{"formula": "BAs", "sg": "F-43m", "case": "in compression along [110], other stresses relaxed", "xc": "r²SCAN", "interatomic distance of the most elongated B-As neighbor pair at 20% strain in compression [Å]": 2.040, "interatomic distance of the most elongated B-As neighbor pair at 22% strain in compression [Å]": 2.068}